Calculated properties

Compound & Symmetry & Case & Functional & Remark & Result \\
\hline
shandite (Ni3Pb2S2) & - & biaxially strained by +2% in the (0001) plane & r²SCAN & - & strain energy per atom 3.949 meV atom⁻¹; mean biaxial stress (tension positive) 1.868 GPa \\
Ba2TiSnO6 & Pmm2 & biaxially strained by -1.2% in the (100) plane & GGA-PBE & - & strain energy per atom 3.424 meV atom⁻¹; mean biaxial stress (tension positive) -3.100 GPa \\
In2Ga2As3Sb & Pm & biaxially strained by +3% in the (001) plane & PET-MAD-S 1.6 (machine-learned potential) & - & strain energy per atom 15.82 meV atom⁻¹; mean biaxial stress (tension positive) 3.048 GPa \\
CdZnSeTe & R3m & uniaxial strain ε = +1.5% along [1-100] & r²SCAN & - & strain energy per atom 1.046 meV atom⁻¹; uniaxial tensile stress (negative in compression) 0.856 GPa \\
CuCrS2 & R3m & +1% biaxial strain in the (0001) plane & MACE-MPA-0 (machine-learned potential) & - & strain energy per atom 1.674 meV atom⁻¹; mean biaxial stress (tension positive) 1.600 GPa \\
WMo2 & P-3m1 & +3.6% (0001) biaxial strain, out-of-plane dimension fixed & PET-OMat-S (machine-learned potential) & - & strain energy per atom 69.98 meV atom⁻¹; mean biaxial stress (tension positive) 18.07 GPa \\
gamma-CuTi-type TiAg & - & +2.25% [001] uniaxial strain, lateral dimensions fixed & EAM (force field) & - & strain energy per atom 3.025 meV atom⁻¹; uniaxial tensile stress (negative in compression) 2.349 GPa \\
Pb5Sn2S5Se2 & R3m & biaxially strained by +1.5% in the (10-10) plane & GGA-PBE & - & strain energy per atom 3.159 meV atom⁻¹; mean biaxial stress (tension positive) 1.257 GPa \\
K3Cl2Br & I4/mmm & +1% uniaxial strain along [110] & GGA-PBEsol & - & strain energy per atom 0.305 meV atom⁻¹; uniaxial tensile stress (negative in compression) 0.364 GPa \\
fluorite-type CoSi2 & - & -3% [111] uniaxial strain, lateral dimensions fixed & GFN1-xTB (tight binding) & - & strain energy per atom 10.12 meV atom⁻¹; uniaxial tensile stress (negative in compression) -8.455 GPa \\
Pb2ZrSnO6 & P4mm & -3.6% uniaxial strain along [001] & PET-OMAD-S (machine-learned potential) & - & strain energy per atom 11.72 meV atom⁻¹; uniaxial tensile stress (negative in compression) -8.084 GPa \\
half-Heusler YPdBi & F-43m & +2% uniaxial strain along [110] & GGA-PBE & - & strain energy per atom 2.779 meV atom⁻¹; uniaxial tensile stress (negative in compression) 1.952 GPa \\
Ta2TiCo9 & P-3m1 & +2.4% [0001] uniaxial strain, lateral dimensions fixed & EAM (force field) & - & strain energy per atom 7.077 meV atom⁻¹; uniaxial tensile stress (negative in compression) 7.426 GPa \\
zinc-blende Si0.5Ge0.5 & F-43m & biaxially strained by -1.6% in the (110) plane & WC & - & strain energy per atom 6.572 meV atom⁻¹; mean biaxial stress (tension positive) -3.074 GPa \\
Fe2CuNi5 & Pmmm & biaxially strained by +1% in the (001) plane & MACE-MPA-0 (machine-learned potential) & - & strain energy per atom 1.781 meV atom⁻¹; mean biaxial stress (tension positive) 2.458 GPa \\
Pt2Ni2SiGe3 & Pm & uniaxial strain ε = -0.5% along [001] & MACE-MPA-0 (machine-learned potential) & - & strain energy per atom 0.125 meV atom⁻¹; uniaxial tensile stress (negative in compression) -0.511 GPa \\
MoFe2Al & I4/mmm & -1.5% biaxial strain in the (001) plane & SevenNet-l3i5 (machine-learned potential) & doubtful & strain energy per atom 2.450 meV atom⁻¹; mean biaxial stress (tension positive) -1.941 GPa \\
GeSe & - & isolated sheet, isotropic in-plane strain of -1.5% & GGA-PBEsol & - & strain energy per atom 4.208 meV atom⁻¹; mean in-plane 2D stress (positive = tensile) -1.202 N/m \\
Al5InN6 & P31m & biaxially strained by -1.5% in the (0001) plane & GGA-PBE & - & strain energy per atom 6.660 meV atom⁻¹; mean biaxial stress (tension positive) -6.389 GPa \\
ZrSnSSe3 & - & sheet, +1.2% uniaxial strain along a shortest lattice vector & vdW-DF-C09 & - & strain energy per atom 1.151 meV atom⁻¹; 2D uniaxial stress σ (positive in tension) 0.671 N/m \\
Ga2ScAlO6 & P1 & biaxially strained by +1% in the (100) plane & GGA-PBEsol & - & strain energy per atom 1.423 meV atom⁻¹; mean biaxial stress (tension positive) 2.035 GPa \\
ordered CoGe0.25Si0.75 & R3 & +2% [1-100] uniaxial strain, lateral dimensions fixed & GGA-PBE & - & strain energy per atom 4.338 meV atom⁻¹; uniaxial tensile stress (negative in compression) 6.288 GPa \\
InGa2AlSb4 & R3m & biaxially strained by +2% in the (11-20) plane & GGA-PBE & - & strain energy per atom 6.606 meV atom⁻¹; mean biaxial stress (tension positive) 1.704 GPa \\
ordered Sn0.5Ge0.5Te & Pmn2_1 & biaxially strained by +1.6% in the (010) plane & rVV10 & - & strain energy per atom 3.448 meV atom⁻¹; mean biaxial stress (tension positive) 1.046 GPa \\
RhAl3 & Pm-3m & uniaxial strain ε = -1% along [111] & PET-OMat-S (machine-learned potential) & - & strain energy per atom 0.619 meV atom⁻¹; uniaxial tensile stress (negative in compression) -1.413 GPa \\
SnSi2 & Imm2 & applied [010]–[001] shear of +2.25% & MACE-MPA-0 (machine-learned potential) & - & strain energy per atom 1.527 meV atom⁻¹; tangential stress 0.867 GPa \\
Zn2Al5 & C2/m & +3% (001) biaxial strain, out-of-plane dimension fixed & r²SCAN & doubtful & strain energy per atom 16.49 meV atom⁻¹ \\
CuPb4Se4S4 & R3m & +1.2% biaxial strain in the (0001) plane & PET-MAD-S 1.6 (machine-learned potential) & - & strain energy per atom 1.654 meV atom⁻¹; mean biaxial stress (tension positive) 0.810 GPa \\
ordered Sn0.5Ge0.5O & - & isolated sheet, uniaxial strain εxx = +1.2%, x ∥ shortest lattice vector & MACE-MPA-0 (machine-learned potential) & - & strain energy per atom 0.342 meV atom⁻¹; 2D uniaxial stress σ (positive in tension) 0.271 N/m \\
Ag2Ga2SeS3 & P1 & +2.4% (001) biaxial strain, out-of-plane dimension fixed & SevenNet-l3i5 (machine-learned potential) & doubtful & strain energy per atom 8.969 meV atom⁻¹; mean biaxial stress (tension positive) 2.423 GPa \\
CdMnS2 & Cm & +2.4% [100] uniaxial strain, lateral dimensions fixed & PET-OMat-S+D3(BJ) (machine-learned potential) & - & strain energy per atom 3.375 meV atom⁻¹; uniaxial tensile stress (negative in compression) 1.944 GPa \\
Nb4AlTe8 & F-43m & biaxially strained by +3% in the (111) plane & PET-OMAD-S (machine-learned potential) & - & strain energy per atom 13.68 meV atom⁻¹; mean biaxial stress (tension positive) 2.757 GPa \\